crystal & space group & functional & calculated Eg (DD-RSH-CAM) [eV] & experiment \\
\hline
WSI & F-43m, no. 216 & DD-RSH-CAM & 2.25 & - \\
Be2TeSe & P-4m2, no. 115 & DD-RSH-CAM & 2.79 & - \\
zinc-blende BeS & F-43m, no. 216 & DD-RSH-CAM & 4.68 & band gap 5.5 eV \\
Bi2Zn5Si4F36 & P-3, no. 147 & DD-RSH-CAM & 8.83 & - \\
ZnInIO6 & P321, no. 150 & DD-RSH-CAM & 4.84 & - \\
lucabindiite (KAs4O6Cl) & - & DD-RSH-CAM & 5.85 & - \\
Pb2LaO3I & Pmma, no. 51 & DD-RSH-CAM & 3.68 & - \\
Tl3SbTeS2 & P2_12_12_1, no. 19 & DD-RSH-CAM & 1.34 & - \\